Calculated properties

Formula & System & Method & Remark & Hf 4f7/2 BE shift from the substrate signal [eV] \\
\hline
amorphous HfO₂ with 6.7 OH groups/nm² & surface Hf atom (bonded to 6 O, and to O of the adsorbate; 3.3 Å below the adsorbate-free surface's top heavy atom; one of 2 alike) beside intact adsorbed Ti(OMe)4, surface coverage 0.84 nm⁻² & HSE06 ΔSCF on r²SCAN+rVV10 geometries & its lab check passed, but had no case like this; one small patch, and a learned potential made the glass; a bond of the surface opens; less sure for a transition metal in a compound & -0.01 \\